## S2Sc2Se (Immm)
r²SCAN results
mean electron effective mass: 0.49 electron masses